At the PBEsol level, ordered Ta0.2Nb0.8N [P-6m2] ((11-20) biaxial strain, ε∥ = +2.4%, ε⊥ = 0) (remark: doubtful) shows a DOS within ~0.2 eV of EF of 0.085 states/eV per atom. At the PBE level, TiTa4VC4 [C2/m] ((001) in-plane biaxial strain of -1%) shows a DOS within ~0.2 eV of EF of 0.251 states/eV per atom. According to r2SCAN, TaGeSi [P3_212] has a DOS within ~0.2 eV of EF of 0.329 states/eV per atom. According to PBEsol, NdAuPb [P63mc] has a DOS within ~0.2 eV of EF of 2.120 states/eV per atom, a spin polarization near EF of 85.91 % and a maximum local spin moment of 3.099 μ_B. At the LDA level, MgAgSb (magnesium silver antimonide) [F-43m] ((001) in-plane biaxial strain of +2.4%) shows a DOS within ~0.2 eV of EF of 0.170 states/eV per atom and a mean carrier speed at the Fermi energy of 6.961 10⁵ m/s. According to revPBE+SOC, WRu [P4/mmm] has a DOS within ~0.2 eV of EF of 1.010 states/eV per atom and a mean carrier speed at the Fermi energy of 5.778 10⁵ m/s. At the LDA level, Hf2Nb2CN3 [Pm] (-0.75% biaxial strain in the (001) plane) shows a DOS within ~0.2 eV of EF of 0.278 states/eV per atom. According to PBE, CSi5 [I-4m2] has a DOS within ~0.2 eV of EF of 0.057 states/eV per atom. At the r2SCAN level, ordered Sn0.5Ge0.5 [F-43m] (remark: doubtful) shows a DOS within ~0.2 eV of EF of 0.025 states/eV per atom. According to LDA, Mn3Ni3SbP2 [P-6] has a DOS within ~0.2 eV of EF of 0.715 states/eV per atom, a spin polarization near EF of -61.76 % and a maximum local spin moment of 2.248 μ_B. According to LAK, Fe3Co [Pm-3m] (remark: doubtful) has a DOS within ~0.2 eV of EF of 1.433 states/eV per atom and a mean carrier speed at the Fermi energy of 3.252 10⁵ m/s. At the PBEsol level, CsCl-type AgY shows a DOS within ~0.2 eV of EF of 0.650 states/eV per atom and a mean carrier speed at the Fermi energy of 5.443 10⁵ m/s. According to PBE, Cu3Au-type TiZn3 has a DOS within ~0.2 eV of EF of 0.806 states/eV per atom and a mean carrier speed at the Fermi energy of 3.559 10⁵ m/s. At the PBE level, Rh3Co2Al5 [C2/m] shows a DOS within ~0.2 eV of EF of 0.365 states/eV per atom. According to PBE+D3(BJ), ReWS2Se2 [P3m1] has a DOS within ~0.2 eV of EF of 0.487 states/eV per atom. At the PBE level, ZrNb3Mo2C3 [P3m1] shows a DOS within ~0.2 eV of EF of 0.514 states/eV per atom. At the r²SCAN+rVV10 level, WZrS2Te2 [P-6m2] shows a DOS within ~0.2 eV of EF of 0.559 states/eV per atom, a modulus of rigidity (Hill average) of 8.75 GPa, a Hill-averaged Young's modulus of 24.52 GPa, an elastic stiffness constant C11 of 81.88 GPa, an elastic stiffness constant C12 of 77.94 GPa and an elastic stiffness constant C13 of 13.60 GPa. According to PBEsol, ordered TaW0.5Mo0.5P2 [Pmm2] (uniaxially strained by +1% along [100]) has a DOS within ~0.2 eV of EF of 0.432 states/eV per atom, an elastic strain energy of 1.086 meV atom⁻¹ and a uniaxial stress (tension positive) of 2.351 GPa. According to PBE, Ti2Mo2CN [I-4m2] ((100) in-plane biaxial strain of +1.2%) has a DOS within ~0.2 eV of EF of 0.810 states/eV per atom, an elastic strain energy of 4.044 meV atom⁻¹ and a mean in-plane stress σ∥ (positive = tensile) of 4.289 GPa. At the PBE level, Nb2CN [P4/mmm] (uniaxially strained by +1.5% along [100]) shows a DOS within ~0.2 eV of EF of 0.458 states/eV per atom, a mean carrier speed at the Fermi energy of 7.575 10⁵ m/s, an elastic strain energy of 3.212 meV atom⁻¹ and a uniaxial stress (tension positive) of 6.197 GPa. According to LDA, delta′-niobium nitride [P6_3/mmc] (uniaxially strained by +1% along [0001]) has a DOS within ~0.2 eV of EF of 0.193 states/eV per atom, a mean carrier speed at the Fermi energy of 4.743 10⁵ m/s, an elastic strain energy of 1.864 meV atom⁻¹ and a uniaxial stress (tension positive) of 6.059 GPa. According to PBEsol, a sheet of CdSiSeTe2 (+1% uniaxial strain in its plane, at right angles to a shortest lattice vector, other dimensions held) (remark: doubtful) has a DOS within ~0.2 eV of EF of 0.365 states/eV per atom. According to PBE+D3(BJ), AuGaSSe [R3m] (fixed InGaSSe cell) has a DOS within ~0.2 eV of EF of 0.684 states/eV per atom and a mean carrier speed at the Fermi energy of 3.966 10⁵ m/s. At the r²SCAN+rVV10 level, Hf4Nb3 [Imm2] shows a DOS within ~0.2 eV of EF of 1.225 states/eV per atom. According to LDA, KTiPBr [R3m] has a DOS within ~0.2 eV of EF of 0.597 states/eV per atom, a mean carrier speed at the Fermi energy of 0.968 10⁵ m/s, a spin polarization near EF of 70.02 % and a maximum local spin moment of 0.651 μ_B. According to PBE, ordered ZrGa1.5Al1.5 [I-4m2] has a DOS within ~0.2 eV of EF of 0.254 states/eV per atom. At the rev-vdW-DF2 level, AuO2 (gold dioxide) [Fmmm] shows a DOS within ~0.2 eV of EF of 0.798 states/eV per atom and a mean carrier speed at the Fermi energy of 2.387 10⁵ m/s. At the LDA level, ScSi3 [Pm-3m] (remark: doubtful) shows a DOS within ~0.2 eV of EF of 0.435 states/eV per atom and a mean carrier speed at the Fermi energy of 6.980 10⁵ m/s. According to PBE, InSb (indium antimonide) [Pmmn] (uniaxially strained by -2% along [010]) has a DOS within ~0.2 eV of EF of 0.439 states/eV per atom, a mean carrier speed at the Fermi energy of 10.37 10⁵ m/s and a uniaxial stress (tension positive) of -1.226 GPa. According to r2SCAN, SrCu2Sb2 [P4/nmm] has a DOS within ~0.2 eV of EF of 0.293 states/eV per atom. According to r2SCAN, Al2Rh [P4/mmm] (fixed Al2Cu cell) has a DOS within ~0.2 eV of EF of 0.379 states/eV per atom and a mean carrier speed at the Fermi energy of 7.870 10⁵ m/s. According to RPBE, a free-standing 2D crystal of ZrSnSe4 (biaxial in-plane strain ε = +2.4%) has a DOS within ~0.2 eV of EF of 0.206 states/eV per atom.